Computed values

According to rVV10, 1T-TiTe2 (space group P-3m1) (remark: without LO-TO splitting) has an ω$_{max}$(Γ) of 251 cm-1.
According to HSE03, tetragonal TlNi$_2$Pd (space group P4/mmm) (remark: doubtful; without LO-TO splitting) has an ω$_{max}$(Γ) of 183 cm-1.
At the PET-OMat-S+D3(BJ) (machine-learned potential) level, rhombohedral Zn$_2$BeS$_3$ (space group R3m) (remark: without LO-TO splitting) shows an ω$_{max}$(Γ) of 594 cm-1.
At the DFT-PBEsol level, Cs2TiCl4Br2 (space group C2/m) (remark: without LO-TO splitting) shows an ω$_{max}$(Γ) of 322 cm-1.
At the DFT (r2SCAN) level, monoclinic Ni$_2$Mo$_3$ (space group C2/m) (remark: without LO-TO splitting) shows an ω$_{max}$(Γ) of 273 cm-1.
According to PBEsol+U, rhombohedral AuScO$_2$ (space group R$\bar{3}$m) (remark: without LO-TO splitting) has an ω$_{max}$(Γ) of 663 cm-1.
At the DFT (r2SCAN) level, Cd4SeTe3 (space group P3m1) (remark: without LO-TO splitting) shows an ω$_{max}$(Γ) of 182 cm-1.
At the MACE-MPA-0 (machine-learned potential) level, tetragonal Ni$_2$ReTi$_3$ (space group P4/mmm) (under uniaxial strain of -1.5% in the [100] direction) (remark: without LO-TO splitting) shows an ω$_{max}$(Γ) of 274 cm-1.
According to DFT-PBEsol, rhombohedral GaAlSc$_2$N$_4$ (space group R3m) (remark: without LO-TO splitting) has an ω$_{max}$(Γ) of 705 cm-1.
According to DFT-PBEsol, orthorhombic InB$_3$Sb$_2$As$_2$ (space group Amm2) (-3% isotropic strain within the (001) plane) (remark: without LO-TO splitting) has an ω$_{max}$(Γ) of 604 cm-1.
According to PET-MAD-S 1.6 (machine-learned potential), YRh4P3 (space group P4/mmm) (remark: without LO-TO splitting) has an ω$_{max}$(Γ) of 380 cm-1.
According to hybrid DFT (HSE06), orthorhombic La$_3$SbTe$_2$ (space group Immm) (remark: without LO-TO splitting) has an ω$_{max}$(Γ) of 154 cm-1.
At the DFT-PBEsol level, tetragonal CuNiZr (space group I4mm) (remark: without LO-TO splitting) shows an ω$_{max}$(Γ) of 242 cm-1.
According to PET-OMat-S+D3(BJ) (machine-learned potential), orthorhombic GaScTe$_3$ (space group Cmc2$_1$) (remark: without LO-TO splitting) has an ω$_{max}$(Γ) of 246 cm-1.
According to DFT-PBEsol, rocksaline MoMgN$_2$ (under uniaxial strain of +1% in the [0001] direction) (remark: without LO-TO splitting) has an ω$_{max}$(Γ) of 773 cm-1.
According to r2SCAN+D3(BJ)-ATM, monoclinic BiLaBa$_2$O$_6$ (space group C2/m) (remark: without LO-TO splitting) has an ω$_{max}$(Γ) of 653 cm-1.
According to DFT-PBEsol, cubic GaAgPdHf (space group F$\bar{4}$3m) (remark: without LO-TO splitting) has an ω$_{max}$(Γ) of 148 cm-1.
At the hybrid DFT (HSE06) level, monoclinic ordered Sc$_{0.5}$Ga$_{0.5}$N (space group P2/m) (+2.4% isotropic strain within the (100) plane) (remark: without LO-TO splitting) shows an ω$_{max}$(Γ) of 718 cm-1.
According to DFT-PBEsol, Ga5Al2P4As3 (space group R3m) (remark: without LO-TO splitting) has an ω$_{max}$(Γ) of 441 cm-1.
At the DFT-PBEsol level, tetragonal HgZr$_5$ (space group P4/mmm) (fixed Zr$_5$Zn cell) (remark: without LO-TO splitting) shows an ω$_{max}$(Γ) of 222 cm-1.
At the PET-MAD-S 1.6 (machine-learned potential) level, tetragonal Cu$_4$S$_3$O (space group I$\bar{4}$2m) (remark: without LO-TO splitting) shows an ω$_{max}$(Γ) of 406 cm-1.
According to rVV10, monoclinic MnPtSe$_4$ (space group P2/m) (remark: not the ground state; without LO-TO splitting) has an ω$_{max}$(Γ) of 247 cm-1.
At the DFT-PBEsol level, cubic Li$_9$NS$_3$ (space group Pm$\bar{3}$m) (remark: without LO-TO splitting) shows an ω$_{max}$(Γ) of 585 cm-1.
At the hybrid DFT (HSE06) level, AuInTe4 (space group C2/m) (-3% biaxial strain in the (001) plane) (remark: without LO-TO splitting) shows an ω$_{max}$(Γ) of 179 cm-1.